[r2SCAN+rVV10] ordered Bi2Te0.5S2.5 (No. 12): formation energy = -0.29 eV/atom
[r²SCAN] In2TeO6 (P321): shear modulus = 68 GPa, Young's modulus = 180 GPa
[Boltzmann equation in PBEsol] BiIn2As (No. 122), temperature: 300 (remark: without scattering by electrons): mean lattice thermal conductivity at 300 K by the Boltzmann equation in PBEsol = 3.60 W/(m K), lattice thermal conductivity in its worst direction at 300 K by the Boltzmann equation in PBEsol = 3.58 W/(m K), ratio of the best direction's lattice thermal conductivity to the worst's at 300 K by the Boltzmann equation in PBEsol = 1.01
[r²SCAN] In5S7 (No. 12): bulk modulus = 44 GPa
[r2SCAN+rVV10] Sc2BiTe (P63/mmc): width of the hyperbolic range of photon energy = 0.00 eV, chroma C* = 5, lightness L* = 65, redness a* = 2, yellowness b* = -5, least plasma energy over polarisations = 2.84 eV
[PBEsol, from the optical spectrum] TiTa (P4/nmm), wavelength: 555, thickness: 200: plasma energy of the free electrons = 6.22 eV
[r²SCAN] TaTiC2 (No. 123): volume = 10.7 Å³/atom
[r2SCAN+U] BaMn2O9As2 (No. 5): shear modulus = 28 GPa, Young's modulus = 73 GPa
[r²SCAN] Sn3Pd5Ba (No. 63): computed band gap = 0.00 eV
[r²SCAN] Cu4CaP2 (No. 136): resistivity at 300 K of a square wire 8 nm wide in r2SCAN, with any correction for spin-orbit coupling = 20.3 μΩ cm, Drude lifetime of the electrons at 300 K in r2SCAN, with any correction for spin-orbit coupling = 30.2 fs, phonon-limited resistivity at 77 K by Ziman's formula in r2SCAN, with any correction for spin-orbit coupling = 2.16 μΩ cm, plasma energy in r2SCAN, with any correction for spin-orbit coupling = 3.10 eV, rise of the phonon-limited resistivity with temperature at 300 K in r2SCAN, with any correction for spin-orbit coupling = 0.382 % per K, ratio of the highest to the lowest resistivity by direction in r2SCAN, with any correction for spin-orbit coupling = 2.36
[r2SCAN+rVV10] Bi3Se2S2 (No. 12), (40-1) slab: surface energy = 0.26 J/m2
[linear response in r2SCAN] Ti3GeO (No. 63): electron-phonon coupling λ = 0.43
[r²SCAN] Pb2Ti3O8 (Cmc21): volume = 14.3 Å³/atom
[HSE] Ca4SbBr5 (No. 12): computed band gap = 2.01 eV
[GGA-PBEsol] TaSnS2 (No. 194), (0001) slab: surface energy = 0.44 J/m2
[HSE] AlCdSbS (No. 29): computed band gap = 1.86 eV
[DD-r2SCANH with spin-orbit coupling] CaPo (Fm-3m): computed band gap = 1.70 eV
[r2SCAN, with independent particles] Ca2Pd3Sb4 (I4/mmm): film's extinction coefficient k at 365 nm = 2.01, film's refractive index n at 365 nm = 2.32
[r²SCAN] barium platinate (No. 221): density = 9.38 g/cm³, energy above competing phases = 220 meV/atom, cohesive energy = 4.77 eV/atom, states at Fermi level = 0.58 per eV per atom
[r²SCAN] Ta4GaSe8 (No. 216): mean ε2 of the transitions between bands from 800 to 2500 nm = 3.78, mean absorption of a small sphere in water from 700 to 1350 nm = 2.8 μm² per μm³, mean absorption of a small sphere in water from 400 to 700 nm = 8.3 μm² per μm³
[r²SCAN] Al9Co3Y2 (No. 63): phonon-limited resistivity at 300 K along the best direction in r2SCAN, with any correction for spin-orbit coupling = 26.44 μΩ cm
[HSE] SnPtSe (No. 198): computed least direct gap = 1.12 eV
[strained cells' stresses (r2SCAN+rVV10)] Sr4SbI5 (C2/m): longitudinal modulus, as AMSET was given it = 31 GPa
[anisotropic Eliashberg theory in r2SCAN] Dy3P2Se (P-3m1): superconducting temperature by anisotropic Eliashberg theory in r2SCAN = 0.0 K
[r2SCAN, from the optical spectrum] Tc2TaHf (No. 225): plasma energy of the free electrons = 6.55 eV
[r²SCAN] Ba4LaO10B3 (No. 8): computed band gap = 4.33 eV
[phonons at Γ and the response to a field (r2SCAN+rVV10)] AlBe2AgTe4 (No. 121), temperature: 900, carriers: electrons, doping: 19: static permittivity, as AMSET was given it = 9.2, polar phonon's effective energy = 45 meV
[HSEsol] ordered In0.75Al0.25P (No. 215): electronic permittivity = 8.61, lowest optical vibration at Γ = 71 cm⁻¹, highest vibration at Γ, with the longitudinal shift = 431 cm⁻¹
[GGA-PBEsol] Ga2La (No. 191), wavelength: 555, thickness: 200: least plasma energy over polarisations = 3.33 eV, ratio of the second-greatest to the greatest of the three principal plasma energies = 1, reflectance at 555 nm = 45 %, plasmonic quality −ε1/ε2 at 555 nm = 0.00, lightness L* = 73.9, redness a* = 1
[r²SCAN] Ir3Tm2Ho2 (No. 166): density = 13.74 g/cm³, energy above competing phases = -5 meV/atom, states at Fermi level = 0.45 per eV per atom
[GGA-PBEsol] V2NH (No. 166): formation energy = -0.92 eV/atom
[r²SCAN] Au3Pd4Mn (No. 139): bulk modulus = 162 GPa